DFT results

With rev-vdW-DF2, we obtain for substitutional Co at a site 2.1 Å below the Cu(111) surface (remark: a lower magnetic state may have been missed) a height of Co relative to the top atomic plane of the clean surface of -2.05 angstrom, an off-centre displacement of the cobalt atom of 0.01 angstrom, a r(Co–nearest Cu) of 2.50 angstrom, a Bader charge on Co of 0.00 e and a maximum relaxation distance of any host atom of 0.02 angstrom.